First-principles data

Q: What does LDA on r2SCAN+rVV10 geometries give for an unsupported (-111) nanosheet comprising 6 cationic layers of m-Hf0.5Zr0.5O2 (P21/c) (Hf and Zr in alternate planes, bare, doped with 1 N for O and 1 F for O per 44 Å² cell, dopants in the outermost cation layer) (remark: not checked against measurements)?
A: The N substitution energy, HF and NH3 consumed and H2O produced is 0.945 eV per N and the vacuum-level step change ΔΔE_vac (doped minus undoped, dopant side minus opposite side) is -0.33 eV.

Q: What does one-shot HSE06 on r2SCAN+rVV10 orbitals and geometries give for a free-standing HfO2 slab (parent phase: polar orthorhombic Pca21, orientation: (010), cation layers: 6) (polar axis c, 2×1 cell, bare, doped with 2 N for O and 1 O vacancy per 53 Å² cell, dopants in the second cation layer at the face with the higher vacuum level before doping) (remark: not checked against measurements)?
A: The E_sol (NH3 in, H2O out) is 2.462 eV per N.

Q: What does r2SCAN on r2SCAN+rVV10 geometries give for a free-standing ZrO2 slab (parent phase: polar orthorhombic Pca21, orientation: (010), cation layers: 6) (polar axis c, 2×1 cell, bare, doped with 2 N for O and 1 O vacancy per 54 Å² cell, dopants in the second cation layer) (remark: not checked against measurements; the doped film is only metastable)?
A: The E_sol (NH3 in, H2O out) is 2.559 eV per N and the vacuum-level step change ΔΔE_vac (doped minus undoped, dopant side minus opposite side) is -0.27 eV.